Compound	Symmetry	Method	Result
Hf4BN3	Cmcm	r2SCAN	G 164 GPa; Young's modulus (Y) 406 GPa
MgAl10O16	R3m	r2SCAN	V/N 9.3 A^3/atom
cubic cadmium peroxide	Pa-3	HSE06 with spin-orbit coupling	HSE06 direct–fundamental gap difference including SOC 0.04 eV; decrease in the HSE06 bandgap on including SOC 0.01 eV
cubic barium stannate	Pm-3m	the study of doping limits (r²SCAN, against HSE06's band edges)	EC − EF at the n-type doping limit -1.69 eV; E_pin(p-type) − E_VBM 0.80 eV; lower of the two doping limits, each measured into the gap from its band edge -1.69 eV